crystal  space group  functional  volume [Å³/atom]
Ba₂Sr₃Ga₅Sn intermetallic  P6̄m2  r2SCAN  28.9